With DFT (r2SCAN), we obtain for Mn11Pd21 (space group P4/mmm) a formation energy of -0.44 eV/atom.